Computed values

[HSE06 hybrid DFT] V_O near the SiO2/4H-SiC(1-100) interface, 2.0 Å into the amorphous SiO2 from interface 1, at a site bonded to 2 Si, Fermi level at the VBM of 4H-SiC, against O2 molecules (remark: one site in one model; a nearby site is lower; a lower state of another sort isn't counted; not checked against measurements): defect formation energy in charge state 0 = 5.18 eV, defect formation energy in charge state -2 = 13.02 eV